Calculated properties

W2SeS3 (space group Pm, monoclinic), vacancy on the S sublattice (V(S)), Wyck. 1b, frac. coords. 0.33 0.5 0.24
functional: HSE06 hybrid DFT
acceptor level (−/0) above Ev: 1.02 eV
acceptor level (−/0) below Ec: 0.52 eV

LiTa3O8 (space group C2/c, monoclinic)
functional: r2SCAN meta-GGA
Fröhlich electron-phonon coupling parameter for holes: 3.75
stabilisation energy of the hole polaron: 328 meV
hole polaron effective mass: 8.0 m_0

RuZn3 (space group I4/mmm, tetragonal)
functional: r²SCAN + spin-orbit coupling
μ_orb of Ru (spins ∥ c): 0.041 Bohr magnetons
m_orb(Ru) for M ∥ a: 0.031 Bohr magnetons

TiVMn2 (space group Fm-3m)
functional: r2SCAN meta-GGA
B/G: 1.07

V5Fe4Zn (space group P4/mmm, tetragonal)
functional: r²SCAN + spin-orbit coupling
magnetic anisotropy constant K: 0.16 MJ/m³
magnetic anisotropy energy (MAE): 0.015 meV per magnetic atom

Zr2Rh3Ir3 (space group Pmmm, orthorhombic)
functional: r2SCAN meta-GGA
zirconium electric field gradient (Vzz): 1.28 ×10²¹ V/m²

NbRhPtZn (space group I-4m2, tetragonal)
functional: r2SCAN meta-GGA
platinum electric field gradient (Vzz): -3.10 ×10²¹ V/m²
(Vxx − Vyy)/Vzz at the Pt site: 0.00

ScAuAl2 (space group Cmcm, orthorhombic), Au-197 Moessbauer spectrometry
functional: r2SCAN meta-GGA
quadrupole splitting ΔEQ of Au: 2.54 mm/s
gold electric field gradient (Vzz): 23.9 ×10²¹ V/m²
(Vxx − Vyy)/Vzz at the Au site: 0.18

BaLa2(Te3O8)(TeO3)2 (space group C2/c, monoclinic)
functional: r2SCAN meta-GGA
Fröhlich electron-phonon coupling parameter for holes: 6.16

TaFeRuIr (space group Pmmm)
functional: r2SCAN meta-GGA
absolute value of the nuclear quadrupole coupling constant of iridium: 345 MHz
frequency of the uppermost Ir NQR line: 173 MHz

BaAg2SnSe3S (space group P1, triclinic)
functional: r²SCAN+rVV10
rms displacement u_rms of S along [100] at T = 298 K: 0.130 Å
u_rms(S) along b at 298 K: 0.110 Å
√⟨u_c²⟩ of S at 298 K: 0.122 Å

BaSn2O3 (space group C2, monoclinic)
functional: r2SCAN meta-GGA
rms displacement u_rms of Ba along [100] at T = 298 K: 0.122 Å
u_rms(Ba) along b at 298 K: 0.134 Å
√⟨u_c²⟩ of Ba at 298 K: 0.094 Å
rms displacement u_rms of Sn along [100] at T = 298 K: 0.115 Å
u_rms(Sn) along b at 298 K: 0.108 Å
√⟨u_c²⟩ of Sn at 298 K: 0.119 Å

Pt2FeAl (space group Pmmm)
functional: r2SCAN meta-GGA
platinum electric field gradient (Vzz): 12.0 ×10²¹ V/m²
(Vxx − Vyy)/Vzz at the Pt site: 0.25

GaTe (gallium monotelluride) (space group R3m, rhombohedral)
functional: HSE06 + spin-orbit coupling
thermoelectric power of the undoped crystal at 600 K: -63 μV K⁻¹

cubic Si(100) with a cubic Cu3NbSe4(100) overlayer
functional: r²SCAN+rVV10
work of separation per unit area: 0.63 J/m²
interface dipole barrier: 0.20 eV

CdC6O4Cl2·3H2O (space group C2/c)
functional: HSE06 + spin-orbit coupling
thermoelectric power of the undoped crystal at 900 K: 411 μV K⁻¹

ZnS (space group P3m1), holes
functional: HSE06 + spin-orbit coupling
Seebeck coefficient (1e+18 cm⁻³ doping, 900 K): 722 μV K⁻¹
Seebeck coefficient (1e+19 cm⁻³ doping, 900 K): 524 μV K⁻¹
Seebeck coefficient (1e+20 cm⁻³ doping, 900 K): 329 μV K⁻¹
Seebeck coefficient (1e+21 cm⁻³ doping, 900 K): 151 μV K⁻¹

MgSb4Se7 (space group C2/m, monoclinic), mobile electrons
functional: HSE06 + spin-orbit coupling
largest ratio of power factor to scattering time at 900 K with a thermopower of at least 100 μV/K in magnitude: 20 ×10¹⁰ W/(m K² s)

Cr3Ni13 (space group Amm2, orthorhombic)
functional: r2SCAN meta-GGA
formation energy per atom: 0.04 eV per atom

Sr8RhPdAu2 (space group P2/m)
functional: r2SCAN meta-GGA
gold electric field gradient (Vzz): -3.68 ×10²¹ V/m²
(Vxx − Vyy)/Vzz at the Au site: 0.05
absolute value of the nuclear quadrupole coupling constant of gold: 48.7 MHz
frequency of the uppermost Au NQR line: 24.3 MHz

Y2CoIr (space group Fm-3m, cubic)
functional: r²SCAN + spin-orbit coupling
m_orb(Ir) for M ∥ a: 0.015 Bohr magnetons

Ba4RhSbO8 (space group Cmmm, orthorhombic), O-site F (F(O)), 4i site, fractional coordinates 0, 0.16, 0, growth regime where this defect forms most readily
functional: r²SCAN with HSE06 band edges
remark: further charges may be stable
formation energy with the Fermi level at midgap: 0.27 eV

AgGaTeSe (space group I2_12_12_1, orthorhombic)
functional: GW (G0W0 from r²SCAN)
theoretical band gap Eg: 1.52 eV

K2Na4Fe2O5 (space group P4_2/mnm, tetragonal)
functional: r2SCAN meta-GGA
Neel temperature: 47 K